First-principles data

- gallium arsenide, S–vacancy complex (S_As–V_Ga), charge 0, spin 1, about Cs symmetry, nucleus: As with 3 Ga at 2.44 to 2.47 Å, 3.61 Å from the atom with the most spin: DD-PBE0 on HSE06 geometries (remark: the ground state is unsure; the isotropic part lacks core polarization) isotropic ⁷⁵As hyperfine coupling a 207 MHz, axial ⁷⁵As hyperfine coupling b (A∥ = a + 2b) 36.5 MHz